wurtzite GaN with Zn on 16.7% of the cation sites and Ti on 16.7% of the cation sites, (0001) film at +2% biaxial strain, one quasi-random Ga32Zn8Ti8N48 cell
functional: r2SCAN+rVV10
remark: this method missed its lab check
optical dielectric constant normal to the c-axis: 6.27
optical dielectric constant along the c-axis: 6.46

Rh(cod)Cp adsorbed on Rh(211), cod: 1,5-cyclooctadiene
functional: RPBE//rev-vdW-DF2
remark: the same calculation in rev-vdW-DF2 missed its lab check
formation energy (against Rh(cod)Cp(g)): 0.18 eV
reaction energy of formation from solid rhodium, gaseous CH₄ and gaseous H₂: 16.02 eV

MoO₂(CH₃)I + H → MoO₂I + CH₄ reaction with all species adsorbed on Mo(110)
functional: harmonic transition-state theory on r2SCAN+rVV10//rev-vdW-DF2
remark: the same calculation in rev-vdW-DF2 missed its lab check on barriers; a bond is so stretched that an adsorbate may be little more than its pieces; the saddle is only one stage's, and another may be higher; DFT didn't follow the whole path
log10 k_b (s⁻¹ per site, unit coverages) at 300 °C: 7.6

a-Al₂O₃ with Mo(110) top and bottom electrodes, Mo atom (bonded to 1 O at 2.27 Å, 8 Mo at 2.61 to 3.21 Å and 1 Al at 2.78 Å; in the electrode's outer plane) in a stack
functional: LAK ΔSCF on r2SCAN geometries
remark: atoms' shifts narrowly missed their lab check; one small model of the interface; the stack has a lower, rebuilt form
Mo 3d5/2 BE (vs. E_F, calibrated to one measured line): 227.91 eV
Mo 3d core-level shift relative to the mean binding energy inside the electrode: -0.21 eV

bixbyite indium(III) oxide, Os_In center, lowest-energy structure taken separately for each charge
functional: DFT (r2SCAN)
remark: not checked against measurements
relaxation volume ΔV_rel of the +3 charge state, Fermi energy at the valence band edge: 0.8 Å3
relaxation volume ΔV_rel of the +3 charge state, Fermi energy at the conduction band edge: 17.0 Å3

amorphous phase of Si₄O₅N₂, one N2 molecule, at one cell's bottleneck, in a ring of 7 Si, 3 N and 4 O atoms, centred 2.18 Å from the nearest atom of the undisturbed glass, closest contact N to O 2.36 Å, at the transition state
functional: r2SCAN+rVV10
remark: a learned potential made the glass
highest harmonic frequency from the guest-only partial Hessian: 2450 1/cm
2nd highest harmonic frequency of the guest (host atoms fixed): 430 1/cm
guest harm. vib. freq. (3rd highest, glass fixed): 370 1/cm
rigid-host harmonic frequency ω of guest mode 4 (in descending order of frequency): 230 1/cm
rigid-host harmonic frequency ω of guest mode 5 (in descending order of frequency): 140 1/cm

amorphous Al₂O₃ surface with an OH density of 7.2 nm⁻², dicarbonyl(cyclopentadienyl)(ethyl)ruthenium adsorbed, simulation cell cross-section 1.11 nm²
functional: r2SCAN+rVV10
remark: includes a surface proton's move; one patch of a glass that a learned potential made; the slab has a lower form
minimum O(molecule)–Al(surface) distance: 2.22 Å
Q_Bader(adsorbate): 0.01 e

wurtzite Ga0.75Sc0.25N with Al on 25% of the cation sites, stress-free, one quasi-random Ga24Sc12Al12N48 cell
functional: DFT-PBEsol
remark: the same calculation in r2SCAN+rVV10 missed its lab check
optical dielectric constant normal to the c-axis: 5.81
optical dielectric constant along the c-axis: 6.03

electron-induced heterolytic cleavage CF₂ClCF₂Cl → CF₂ClCFCl⁺ + F⁻ in the gas phase, parent molecule: 1,2-dichlorotetrafluoroethane
functional: ωB97M-V//ωB97X-D3(BJ)
remark: not checked against measurements
thermodynamic threshold energy at 0 K: 10.24 eV

AlN(0001) with 3/4 ML of F (1 ML = one per top-layer Al atom), surface Al atom (bonded to 3 N, and to Cl of the adsorbate; 1.7 Å below the adsorbate-free surface's top heavy atom; one of 2 alike) beside intact adsorbed HfCl4, areal coverage of 1.00 per square nanometer
functional: r2SCAN ΔSCF on r2SCAN+rVV10 geometries
remark: its lab check passed, but had no case like this; the slab has an unscreened polarization field; the slab's own field lowers the top's lines by roughly 0.55 eV against the substrate's; a bond of the surface opens
binding energy offset of the aluminum 2p3/2 photoemission peak from the substrate's own peak: 0.32 eV
initial-state component of the Al 2p3/2 binding energy shift with respect to the substrate line: 0.25 eV

amorphous phase of HfO₂, one Ar atom, energetically preferred site in one glass model, centered 2.48 Å from the nearest atom of the unperturbed network, closest approach Ar–O at 2.66 Å
functional: rev-vdW-DF2 on r2SCAN+rVV10 geometries
remark: not checked against measurements; a learned potential made the glass
solution energy (relative to the free gas, negative if bound): 0.93 eV

β-Si₃N₄(0001) terminated with 6.0 NH₂/nm² and 6.0 NH/nm², etch step (*N)2(*NH)SiF + H2O(g) → (*N)2SiF(OH)···*NH2 (H2O adding across the Si-N back bond (to *NH)), 1.50 nm^2 surface supercell
functional: r2SCAN+rVV10
remark: not checked against measurements
initial-state adsorption energy E_ads (negative values indicate binding): -0.44 eV
E(product) − E(separated reactants): 0.54 eV

amorphous InGaZnO_x (In/Ga/Zn molar ratio 4/2/3), Ga atom (bonded to 4 O at 1.82 to 1.88 Å), quenched, defect-free, sample ID 2
functional: LAK on r2SCAN geometries
remark: such values missed their lab check; a learned potential made the glass
⁷¹Ga quadrupole coupling constant (C_Q): 21.2 MHz

O vacancy near the interface of amorphous Al₂O₃ on bixbyite In₂O₃(001), 0.1 Å into the a-Al₂O₃ from interface 1
functional: hybrid DFT (HSE06)
remark: one site in one model; a metastable level; includes a wider rearrangement of the stack; this method missed its lab check
+1/0 transition level above the VBM of bixbyite In₂O₃: 2.51 eV

amorphous oxide of Ga and Zn in the atomic ratio 2:1, Ga atom (bonded to 4 O; 2.64 Å from the defect) at an O vacancy (charge +2; the missing O was bonded to 2 Ga and 2 Zn; nearest metals Ga at 1.8 Å, Zn at 2.3 Å, Zn at 2.6 Å, Ga at 2.6 Å and Zn at 3.0 Å)
functional: DFT (r2SCAN)
remark: such values missed their lab check; a learned potential made the glass; includes a lasting rearrangement of the glass
⁷¹Ga quadrupole coupling constant (C_Q): 11.5 MHz
quadrupolar asymmetry: 0.70

gaseous Mo(PMe3)2, name: bis(trimethylphosphine)molybdenum
functional: ωB97X-D3(BJ)
zero-point energy correction: 6.253 eV

interstitial O in a stack of monoclinic HfO2(010) between TiN(001) electrodes, 6.4 Å from the electrode's outer plane at interface 1, in the monoclinic HfO2, 9.4×10¹³ per cm²
functional: LAK
remark: one site in one model; the defect moves or rebonds away from this site; includes another atom's leaving its site; includes a wider rearrangement of the stack; a lone defect's would differ; only one void was searched; not checked against measurements
formation energy with the electron reservoir at the electrode Fermi level and O₂ molecules as the atomic reservoir: -5.95 eV

InGaZnO₄ quenched into the amorphous state at 3 K ps⁻¹, O atom (bonded to 2 In and 1 Ga; 3.87 Å from the defect) at interstitial H (charge -1; as a hydroxyl; nearest metals Zn at 2.3 Å, Zn at 2.5 Å, In at 2.6 Å, In at 2.6 Å and Ga at 3.0 Å)
functional: DFT (r2SCAN)
remark: such values missed their lab check; a learned potential made the glass; it may ionize in a larger cell; metals trap two of the electrons, and in HSE06 such forms are almost never as stable as charge +1
¹⁷O quadrupole coupling constant (C_Q): 5.65 MHz
quadrupolar asymmetry: 0.08

native-oxide model for ruthenium consisting of a disordered RuO₂ layer on Ru(0001) with 3.8 OH per square nanometre, reaction Hf(NMe2)4 → C8H23HfN4* + H* (by C-H scission; Hf(NMe2)4 = tetrakis(dimethylamido)hafnium) at a full inhibitor layer of acetic acid (bound by AcOH + OH* → C2H3O2* + H2O; 3.8 per nm²), 10 Pa gas pressure, 1.57 nm² cell
functional: transition-state theory on r2SCAN+rVV10
remark: not checked against measurements; one patch of a glass that a learned potential made; with estimated vibrations
log10(ν / s⁻¹) of the reaction out of the adsorbed state at 250 °C: 13.1
log10 of the first-order rate constant for reaction of the adsorbed species, in s⁻¹, at 250 °C: 0.2

NH on TiN(100) with mixed N/Ti termination, cell cross-section 1.07 nm^2
functional: RPBE//rev-vdW-DF2
remark: not checked against measurements; lies above a mixture of thinner and denser layers in rev-vdW-DF2
integral formation energy per adsorbate at 5.6 nm⁻², NH₃(g)/H₂(g) references: 1.08 eV

gas-phase reaction [ZnHCl]2 → 2 ZnHCl
functional: PBE0-D3(BJ)
remark: not checked against measurements
dissociation enthalpy (T = 298 K): 75.9 kJ/mol
entropy of reaction at 298 K and 1 bar: 131 J/(mol K)

HF adsorbed on the α-cristobalite SiO₂ (101) surface with 2.4 OSiMe3 nm⁻² and 2.4 OH nm⁻², non-dissociative adsorption, θ = 0.61 nm⁻²
functional: HSE06-D3//r2SCAN+rVV10
remark: not checked against measurements; one of several forms of this termination
E_ad (negative values indicate attraction to the surface): -0.61 eV

diamond cubic silicon [Fd3̄m], Feᵢ–Hᵢ, charge +1, spin 1, about Cs symmetry, nucleus: Fe with 9 Si at 2.30 to 2.83 Å, part of the defect and with the most spin
functional: PBEsol on HSE06 geometries
remark: transition-metal guests' couplings missed their lab check; the orbital term is left out, and may be large
⁵⁷Fe Fermi contact coupling: -12.2 MHz
iron-57 axial hyperfine constant (A∥ − A_iso)/2: -3.24 MHz

the aqueous equilibrium [Al(H2O)6]³⁺ + SO4²⁻ ⇌ [Al(SO4)(H2O)5]⁺ + H2O, ligand, in any protonation state: sulfate
functional: DLPNO-CCSD(T)/CBS//B3LYP-D4 plus ωB97M-V/SMD solvation with no outer waters
remark: the same calculation in ωB97M-V/SMD missed its lab check; the method's mean absolute error on like measurements is 9.5 log units
log K for binding at 25 °C: 18.0

4H-silicon carbide, Auᵢ center, total magnetic moment 0 μB for q = +1 and 1 μB for q = 0, metastable configuration at q = +1
functional: DD-r2SCAN
remark: one charge is never the lowest (negative U); such values missed their lab check
energy released on relaxing charge state +1 from the equilibrium geometry of charge state 0 to its own: 0.69 eV
S_HR in charge state +1, from the geometry of charge state 0: 28
energy of the effective phonon mode at charge +1, 1D configuration coordinate for the +1/0 transition: 22 meV
energy released on relaxing charge state 0 from the equilibrium geometry of charge state +1 to its own: 0.79 eV
S_HR in charge state 0, from the geometry of charge state +1: 30
energy of the effective phonon mode at charge 0, 1D configuration coordinate for the +1/0 transition: 24 meV

ring-C6 adsorbed on Ru(10-15), ring-C6: a ring of bare carbon atoms
functional: RPBE//rev-vdW-DF2
remark: the same calculation in rev-vdW-DF2 missed its lab check
formation energy with CH₄(g) and H₂(g) as reference states: 11.36 eV

As in place of one Si atom 2.8 Å below the Si/Ti-terminated C54-TiSi2(131) surface, axes a < b < c
functional: rev-vdW-DF2
signed vertical distance of As above the clean slab's top atoms: -2.80 Å
off-center displacement of As: 0.02 Å
d_min(As–Ti): 2.54 Å
d_min(As–Si): 2.57 Å
q_Bader(As): -0.85 e
max. host atom displacement: 0.16 Å

titanium aluminide (TiAl) [P4/mmm], neutral Va_Ti center, μ_Ti taken from the elemental phase
functional: PBEsol on rescaled r2SCAN geometries
remark: not checked against measurements; run without spin, though r2SCAN would give the crystal moments
defect formation energy: 1.97 eV

Mn-substituted polar orthorhombic HfO₂ with Mn on 6.25% of cation sites and 3.12% of the O sites vacant to compensate it, 0 GPa, one Hf₃₀Mn₂O₆₂ quasirandom supercell, spatially uniform +P to −P switching, tetragonal pathway
functional: r2SCAN+rVV10
remark: not checked against measurements
energy barrier to polarisation reversal, ΔE_b: 60.0 meV per formula unit
relative energy of the reversed state (initial state = 0, dopants not redistributed): 23.7 meV per formula unit
P_sp (half the switching charge along c): 46.5 μC/cm²

amorphous oxide of In and Ga in the atomic ratio 1:5, O vacancy (charge +1; the missing O was bonded to 1 In and 2 Ga; nearest metals Ga at 1.6 Å, Ga at 1.7 Å, In at 2.6 Å, Ga at 3.3 Å and In at 3.7 Å)
functional: LAK on r2SCAN geometries
remark: not checked against measurements; a learned potential made the glass; this form is never the stable one in HSE06
In, Ga and H hyperfine-induced ESR width (SD of the full spectrum about its centre): 80.7 mT
overall ESR hyperfine broadening from In, Ga and H nuclei (standard deviation σ, single dominant nucleus excluded): 29.1 mT
spin participation ratio (as a fraction of a cell of about 180 atoms): 0.038

sinoite (disilicon dinitride oxide), Zn_Si center, growth conditions chosen to minimise the dopant's formation energy, chemical potentials of -0.1 eV (Zn) and -1.69 eV (Si) referenced to the elements
functional: r2SCAN with HSE06 band edges
remark: an unsure finite-size correction; not checked against measurements
formation energy E_f of the defect with charge -2 for a Fermi level at the top of the valence band: 9.49 eV
formation energy for E_F in the middle of the band gap: 2.87 eV

alpha-germanium monoselenide [Pnma], Cᵢ center
functional: r2SCAN+rVV10 with HSE06 band edges
remark: a charge may not be stable; a lower state may be missing
highest stable charge state: 2 e